With r2SCAN-L, we obtain for ScHfPt4In2 (P-6m2, hexagonal) an electronic DOS in a window of about ±0.4 eV centered on the Fermi energy of 0.509 states/eV per atom. With r2SCAN meta-GGA, we obtain for CaAu4Cd2 (I4/mmm, tetragonal) an electronic DOS in a window of about ±0.4 eV centered on the Fermi energy of 0.293 states/eV per atom. With r2SCAN meta-GGA, we obtain for Gd at the Y position (Gd_{Y}) in Y3Pt2Au3 (P31m, trigonal) (1 in every 9 substituted) an electronic DOS in a window of about ±0.4 eV centered on the Fermi energy of 0.532 states/eV per atom, a spin polarization near the Fermi level of 2.09 %, a total spin magnetic moment of the cell of 7.322 μB and a largest local magnetic moment (spin contribution) of 7.083 μB. Calculations on MgNi5Te6 (P-31m, trigonal) with DFT-LDA yield an electronic DOS in a window of about ±0.4 eV centered on the Fermi energy of 0.624 states/eV per atom. Calculations on Mn at the Fe position (Mn_{Fe}) in FePt2Ni (P4/mmm, tetragonal) (1 in every 8 substituted) with BEEF-vdW yield an electronic DOS in a window of about ±0.4 eV centered on the Fermi energy of 0.892 states/eV per atom, a spin polarization near the Fermi level of -51.69 %, a total spin magnetic moment of the cell of 38.45 μB and a largest local magnetic moment (spin contribution) of 3.749 μB. With r2SCAN meta-GGA, we obtain for Si at the As position (Si_{As}) in In3AlAsSb3 (P3m1, trigonal) (1 in every 4 substituted) an electronic DOS in a window of about ±0.4 eV centered on the Fermi energy of 0.156 states/eV per atom. With DFT (PBEsol), we obtain for Co at the Ni position (Co_{Ni}) (next to 3 Ga, 1 La, 3 Ni and 3 Y) in LaYNi4Ga2 (P-6m2, hexagonal) (1 in every 16 substituted) an electronic DOS in a window of about ±0.4 eV centered on the Fermi energy of 0.647 states/eV per atom. With r2SCAN meta-GGA, we obtain for a neutral La vacancy (V_{La}) in LaNiAl4Ge2 (R-3m, rhombohedral) (supercell size: 32 atoms) an electronic DOS in a window of about ±0.4 eV centered on the Fermi energy of 0.326 states/eV per atom. Calculations on In2ScPd3 (P4/mmm, tetragonal) with vdW-DF-cx yield an electronic DOS in a window of about ±0.4 eV centered on the Fermi energy of 0.450 states/eV per atom. Calculations on MnAu5Cu (P4/mmm, tetragonal) with DFT (PBEsol) yield an electronic DOS in a window of about ±0.4 eV centered on the Fermi energy of 0.327 states/eV per atom, a spin polarization near the Fermi level of -22.87 % and a largest local magnetic moment (spin contribution) of 4.228 μB. With HISS, we obtain for a substitutional Lu atom (Lu_{Cr}) (14-fold site) in A15 chromium metal (dopant: Lu, 6.25%) an electronic DOS in a window of about ±0.4 eV centered on the Fermi energy of 0.459 states/eV per atom. Calculations on a neutral Ge vacancy (site 1 of 5) in SnGe9 (I-4m2) (30-atom cell) with r2SCAN meta-GGA yield an electronic DOS in a window of about ±0.4 eV centered on the Fermi energy of 0.196 states/eV per atom. Calculations on Sb at the P position (Sb_{P}) (next to 4 Cu and 3 Zr) in Zr2Cu2P3 (P-1, triclinic) (1 in every 12 substituted) with HSE06 hybrid DFT yield an electronic DOS in a window of about ±0.4 eV centered on the Fermi energy of 0.286 states/eV per atom. With SOGGA, we obtain for La3CuAl3Si2 (P31m, trigonal) an electronic DOS in a window of about ±0.4 eV centered on the Fermi energy of 0.474 states/eV per atom. With r2SCAN+SOC, we obtain for V5Ga3 (Fmmm, orthorhombic) an electronic DOS in a window of about ±0.4 eV centered on the Fermi energy of 0.609 states/eV per atom. Calculations on In5Sn (R32) with r2SCAN meta-GGA (remark: doubtful) yield an electronic DOS in a window of about ±0.4 eV centered on the Fermi energy of 0.448 states/eV per atom. With HSE06 hybrid DFT, we obtain for La4CuZn (P4/mmm, tetragonal) an electronic DOS in a window of about ±0.4 eV centered on the Fermi energy of 0.916 states/eV per atom. Calculations on vanadium at the Hf position in Hf2TiS2Se4 (P-3m1, trigonal) (1 in every 8 substituted) with r2SCAN meta-GGA yield an electronic DOS in a window of about ±0.4 eV centered on the Fermi energy of 0.259 states/eV per atom, a spin polarization near the Fermi level of 26.53 %, a total spin magnetic moment of the cell of 1.232 μB and a largest local magnetic moment (spin contribution) of 1.511 μB. Calculations on a neutral W vacancy (V_{W}) in W2TiMoTe8 (P1, triclinic) (supercell size: 24 atoms) with HSE06 hybrid DFT yield an electronic DOS in a window of about ±0.4 eV centered on the Fermi energy of 0.458 states/eV per atom. With r2SCAN meta-GGA, we obtain for a neutral Cu vacancy (V_{Cu}) in Ru2NiCu (P2/m, monoclinic) (supercell size: 32 atoms) an electronic DOS in a window of about ±0.4 eV centered on the Fermi energy of 1.248 states/eV per atom. Calculations on Cd at the Al position (Cd_{Al}) in Ti2TaAlC2 (P-3m1, trigonal) (dopant: Cd, 12.5%) with rev-vdW-DF2 yield an electronic DOS in a window of about ±0.4 eV centered on the Fermi energy of 0.357 states/eV per atom. With r2SCAN meta-GGA, we obtain for La at the Sr position (La_{Sr}) in Sr2TiAlO6 (Fm-3m, cubic) (1 in every 8 substituted) an electronic DOS in a window of about ±0.4 eV centered on the Fermi energy of 0.399 states/eV per atom. With rMS-RPBEl, we obtain for Ta2Se (P4/nmm, tetragonal) an electronic DOS in a window of about ±0.4 eV centered on the Fermi energy of 0.582 states/eV per atom. Calculations on O substituting for N (site 2 of 2) in Hf2Ti3N4 (P-3m1) (1 in 16) with r2SCAN meta-GGA yield an electronic DOS in a window of about ±0.4 eV centered on the Fermi energy of 0.417 states/eV per atom.